rMS-RPBEl predicts that the (11-20) surface of NaCrSe2 (space group R3m) (3.7 Å film) has a workfunction of 4.0 eV.
r²SCAN predicts that a film with its surfaces parallel to the (100) planes of AlPtCa (roughly 7 Å in thickness, outermost Al sites occupied by Ga) has a workfunction of 4.0 eV.
rev-vdW-DF2 gives the (101) surface of Nb2PdSi2 (space group P4/mbm) (12.7 Å film) a workfunction of 4.2 eV.
HSE12s predicts that the SnLa3Sb2(010) surface (space group Immm) (9.7 Å thick layer) has a workfunction of 4.1 eV.
LDA gives a freestanding sheet of Mo2TaS6 a workfunction of 6.1 eV.
HSEsol predicts that the RhTa8(100) surface (space group I4/mmm) (9.7 Å thick layer) has a workfunction of 3.9 eV.
GGA-PBEsol gives the ScCaSb(100) surface (space group I4/mmm) (4.5 Å thick layer) a workfunction of 3.1 eV.
GGA-PBEsol gives a (111) film of YSn3 (about 11 Å thick) a workfunction of 3.9 eV.
GGA-PBEsol gives a film with its surfaces parallel to the (001) planes of AuPd8Fe2 (~12 Å thick, indexed on the ordered crystal's axes) a workfunction of 4.6 eV.
HSEsol gives the Sn2BaGe2(100) surface (space group I4/mmm) (9.8 Å thick layer) a workfunction of 3.5 eV.
GGA-PBEsol predicts that the (0001) surface of CoNi2Al4 (space group R-3m) (12.9 Å film) has a workfunction of 4.3 eV.